{"compound": "reaction Ru(C2H5)Cp(CO)2* → RuCp(CO)2* + C2H5* on Ru(10-15) precovered with 1.8 (Cp) per nm²", "system": "lateral cell area: 1.69 nm²", "method": "rev-vdW-DF2", "remark": "this method missed its lab check on clean surfaces' barriers; the barrier may be far too high, as the path may not begin at the reactant's lowest pose; it binds differently on the clean surface", "ΔE_TS relative to the clean surface (gas-phase reference for both) [eV]": 0.33}
{"compound": "reaction Rh(acac)(cod)* → Rh(acac)* + cod* on Rh(111) precovered with 7.6 O per nm²", "system": "1.57 nm² cell, acac: acetylacetonate, cod: 1,5-cyclooctadiene", "method": "rev-vdW-DF2", "remark": "this method missed its lab check on clean surfaces' barriers; the layer has a lower arrangement that the search missed; the layer rearranges into a higher form than its reference, and a lower one may exist; the search may have missed a lower arrangement of the layer; the clean surface's value is doubtful; only an estimate, as no saddle converged", "ΔE_TS relative to the clean surface (gas-phase reference for both) [eV]": 0.78}
{"compound": "scission of surface-bound Mo(CH2CHCHCH2)(CH2CHCCH2) into surface-bound Mo(CH2CHCHCH2) and CH2CHCCH2 on Mo(110) predosed with O to 8.0 atoms/nm²", "system": "lateral cell area: 1.12 nm²", "method": "RPBE//rev-vdW-DF2", "remark": "the layer rearranges into a higher form than its reference, and a lower one may exist; the clean surface was searched harder than the layer; DFT didn't follow the whole path; it binds differently on the clean surface", "ΔE_TS relative to the clean surface (gas-phase reference for both) [eV]": 2.53}
{"compound": "reaction IrCp(CO)2* → Ir(CO)2* + (Cp)* on Ir(211) precovered with 5.5 H per nm²", "system": "lateral cell area: 1.82 nm²", "method": "RPBE//rev-vdW-DF2", "remark": "the saddle is mainly another motion than the bond's breaking; the clean surface's value is doubtful", "ΔE_TS relative to the clean surface (gas-phase reference for both) [eV]": 1.73}